DFT (PBEsol) gives PtHgIn [R3m] a cell volume per atom of 21.6 Å³ per atom.
HSE06 hybrid DFT gives Sc2MgO4 [R3m] (at 10 GPa) a calculated electronic band gap of 4.54 eV.